{"compound": "Li2CdSnS3Se", "space_group": "Cm", "method": "HSE06", "theoretical lowest direct bandgap [eV]": 2.688}